Simulation summary

Cu2AgIr in No. 123 / HSE06 hybrid DFT / lowest optical phonon at the zone centre (negative if imaginary): 80.88 cm⁻¹
Au2Nb in No. 139 / DFT (PBEsol) / lowest optical phonon at the zone centre (negative if imaginary): 82.73 cm⁻¹
Sn2HfS6 in No. 148 / HSE06+D3(BJ) / lowest optical phonon at the zone centre (negative if imaginary): 37.32 cm⁻¹
Sb4Se3 in No. 166 / r²SCAN+D3(BJ) / lowest optical phonon at the zone centre (negative if imaginary): 26.77 cm⁻¹